{"formula": "AlGa7Ge4O20", "sg": "P2", "xc": "HSE", "computed band gap [eV]": 4.53}